First-principles data

- Cr2N5Ti3 in #71: PBEsol V/N 9.0 Å^3/atom
- AuLiP2 in #12: r2SCAN V/N 19.2 Å^3/atom